tetragonal perovskite O3RuSr (I4/mcm, No. 140), P = 1.5 GPa by PBEsol+DMFT => largest lasting moment of a d shell in the paramagnet 1.181 μB, largest instantaneous moment of a d shell 1.838 μB, mass enhancement of the quasiparticles 2.529
VFeNi2 (P4/mmm) by PBEsol+DMFT => largest lasting moment of a d shell in the paramagnet 0.656 μB, largest instantaneous moment of a d shell 1.895 μB, mass enhancement of the quasiparticles 1.698
Fe6SnTl (P4/mmm, No. 123) by PBEsol+DMFT => largest lasting moment of a d shell in the paramagnet 2.475 μB, largest instantaneous moment of a d shell 2.701 μB
Co2Fe5Ni (I4/mmm, No. 139), biaxially strained by -2% in the (001) plane by PBEsol+DMFT => largest lasting moment of a d shell in the paramagnet 2.280 μB, largest instantaneous moment of a d shell 2.604 μB
S8V5 (C2/m, No. 12), biaxially strained by +0.5% in the (100) plane by PBEsol+DMFT => largest lasting moment of a d shell in the paramagnet 2.099 μB, largest instantaneous moment of a d shell 2.485 μB, mass enhancement of the quasiparticles 2.392
Mo2Se10Sn2V (P-3m1, No. 164) by PBEsol+DMFT => largest lasting moment of a d shell in the paramagnet 1.283 μB, largest instantaneous moment of a d shell 2.122 μB, mass enhancement of the quasiparticles 1.967
Ti2V2CN3 (Cmmm), +2.4% uniaxial strain along [001] by PBEsol+DMFT => largest lasting moment of a d shell in the paramagnet 0.385 μB, largest instantaneous moment of a d shell 1.806 μB, mass enhancement of the quasiparticles 1.423
Ge2LaMnPt (I-4m2, No. 119), biaxially strained by -1% in the (001) plane by PBEsol+DMFT => largest lasting moment of a d shell in the paramagnet 3.243 μB, largest instantaneous moment of a d shell 3.455 μB
AgPd4 (R-3m, No. 166) by PBEsol+DMFT => largest lasting moment of a d shell in the paramagnet 0.156 μB, largest instantaneous moment of a d shell 0.745 μB, mass enhancement of the quasiparticles 1.272
MnPt7Si2 (I4/mmm), -3% uniaxial strain along [001], other dimensions held by PBEsol+DMFT => largest lasting moment of a d shell in the paramagnet 3.991 μB, largest instantaneous moment of a d shell 4.091 μB
ZrCrAs (Pnma), on the lattice of ZrCrP by PBEsol+DMFT => largest lasting moment of a d shell in the paramagnet 1.434 μB, largest instantaneous moment of a d shell 2.439 μB, mass enhancement of the quasiparticles 2.675
Fe2MnNi4Pt (P4/mmm, No. 123) by PBEsol+DMFT => largest lasting moment of a d shell in the paramagnet 3.083 μB, largest instantaneous moment of a d shell 3.372 μB
FeSi2 (P6/mmm) by PBEsol+DMFT => largest lasting moment of a d shell in the paramagnet 1.706 μB, largest instantaneous moment of a d shell 2.264 μB, mass enhancement of the quasiparticles 4.358
FeO6Pb2Ta (Pmm2, No. 25) by PBEsol+DMFT (remark: not the ground state) => largest lasting moment of a d shell in the paramagnet 4.674 μB, largest instantaneous moment of a d shell 4.704 μB
Al4Co5Ge (P4/mmm, No. 123) by PBEsol+DMFT => largest lasting moment of a d shell in the paramagnet 0.293 μB, largest instantaneous moment of a d shell 1.341 μB, mass enhancement of the quasiparticles 1.482
Au5Cr (C2/m, No. 12), -2% [001] uniaxial strain by PBEsol+DMFT => largest lasting moment of a d shell in the paramagnet 4.406 μB, largest instantaneous moment of a d shell 4.479 μB
CoPt6Sn (P4/mmm) by PBEsol+DMFT => largest lasting moment of a d shell in the paramagnet 1.794 μB, largest instantaneous moment of a d shell 1.975 μB
S8Sn3Ti (P3m1, No. 156) by PBEsol+DMFT => largest lasting moment of a d shell in the paramagnet 0.017 μB, largest instantaneous moment of a d shell 1.413 μB
Cu2PtTe6 (P-31m, No. 162) by PBEsol+DMFT => largest lasting moment of a d shell in the paramagnet 0.003 μB, largest instantaneous moment of a d shell 0.389 μB, mass enhancement of the quasiparticles 1.001
Ba2Cu3O5 (Cmmm, No. 65) by PBEsol+DMFT => largest lasting moment of a d shell in the paramagnet 0.367 μB, largest instantaneous moment of a d shell 0.908 μB, mass enhancement of the quasiparticles 3.268
Ag8Ti (I4/mmm, No. 139) by PBEsol+DMFT => largest lasting moment of a d shell in the paramagnet 1.018 μB, largest instantaneous moment of a d shell 1.886 μB, mass enhancement of the quasiparticles 1.595
AlMgNbRu (F-43m, No. 216) by PBEsol+DMFT => largest lasting moment of a d shell in the paramagnet 0.024 μB, largest instantaneous moment of a d shell 1.740 μB
AgNi (Pmma, No. 51) by PBEsol+DMFT => largest lasting moment of a d shell in the paramagnet 0.428 μB, largest instantaneous moment of a d shell 1.002 μB, mass enhancement of the quasiparticles 2.985
CuO4Y2 (I4/mmm, No. 139), cell parameters taken from Ce2CuO4 by PBEsol+DMFT => largest lasting moment of a d shell in the paramagnet 0.256 μB, largest instantaneous moment of a d shell 0.798 μB, mass enhancement of the quasiparticles 2.160
Hf4NiP (P4/mcc, No. 124) by PBEsol+DMFT => largest lasting moment of a d shell in the paramagnet 0.043 μB, largest instantaneous moment of a d shell 1.061 μB, mass enhancement of the quasiparticles 1.021
C4Cl3CoGeO4 (R3, No. 146), P = 2 GPa by PBEsol+DMFT => largest lasting moment of a d shell in the paramagnet 0.000 μB, largest instantaneous moment of a d shell 1.281 μB
F2H4NiO2 (C2/m, No. 12) by PBEsol+DMFT => largest lasting moment of a d shell in the paramagnet 1.911 μB, largest instantaneous moment of a d shell 1.933 μB
FePdPt4Sb (P4/mmm, No. 123) by PBEsol+DMFT => largest lasting moment of a d shell in the paramagnet 2.988 μB, largest instantaneous moment of a d shell 3.105 μB
CoMoTiW (Imm2, No. 44), cell parameters taken from TiNbMoCo by PBEsol+DMFT => largest lasting moment of a d shell in the paramagnet 0.585 μB, largest instantaneous moment of a d shell 1.740 μB, mass enhancement of the quasiparticles 1.512
HfRh6Ti (P4/mmm, No. 123) by PBEsol+DMFT => largest lasting moment of a d shell in the paramagnet 0.081 μB, largest instantaneous moment of a d shell 1.550 μB, mass enhancement of the quasiparticles 1.131
Co4Cu3 (I4/mmm, No. 139) by PBEsol+DMFT => largest lasting moment of a d shell in the paramagnet 0.834 μB, largest instantaneous moment of a d shell 1.609 μB, mass enhancement of the quasiparticles 2.379
Mo3N6TiV2 (P3m1, No. 156) by PBEsol+DMFT => largest lasting moment of a d shell in the paramagnet 0.479 μB, largest instantaneous moment of a d shell 1.782 μB, mass enhancement of the quasiparticles 1.371